Compound, Space group, Functional, Excess enthalpy over a mechanical mixture of R32 GaAlO3 and R32 GaInO3 [meV per atom], Directional harmonic mean hole mass ⟨1/mh*⟩⁻¹ [m_e]
gallium aluminum indium oxide (Ga2AlInO6), R3, GGA-PBEsol, 3.745, 1.583